Simulation summary

crystal  symmetry  system  method  result
D022 WNi3  -  -  hybrid DFT (HSE06)  DOS near EF (about ±0.4 eV) 0.487 states/eV per atom
Hf3Zr3IrSb2  P31m  neutral vacant Hf site (Va_{Hf}), 27-atom cell, chemical potentials of the pure elements  DFT (r2SCAN)  formation energy 2.7 eV
SrB2PtO6  R-3  Ge at the B position (Ge_{B}), 12.5% Ge doping  DFT (r2SCAN)  M_tot per cell 1 μ_B; maximum local spin moment 0.630 μ_B
BaAuZn2Ge  I4mm  neutral vacant Zn site (Va_{Zn}), 25-site supercell  HSE12  DOS near EF (about ±0.4 eV) 0.282 states/eV per atom